Simulation summary

At the r2SCAN level, trigonal PtSbSe [P3m1] shows a states at Fermi level with spin-orbit coupling of 0.40 per eV per atom.